DFT results

Task: estimate the a mean-field microkinetic model on rev-vdW-DF2 (worse than guessing on published processes) result for thermal ALD of Ru on Ru(10-15) from Ru(C2H5)Cp(CO)2, then O2, then H2 (doses: 10 Pa for 2 s then 100 Pa for 10 s then 100 Pa for 10 s, with 5 s purges) (remark: this model missed its lab check; every site acts as a step edge in the model; the precursor already loosens a ligand as it lands; the model has no sink for the precursor's carbon, so any that stays limits growth; no growth of Ru; that may be false, as this functional puts deposition too far uphill).
Answer: net Ru growth per cycle at 100 °C 0.00 atoms/nm²